First-principles data

MgSc [#123] by WC (remark: doubtful: it includes the strain energy of another functional's geometry) => energy of mixing from Sc and Mg in the P63/mmc structure -27.52 meV/atom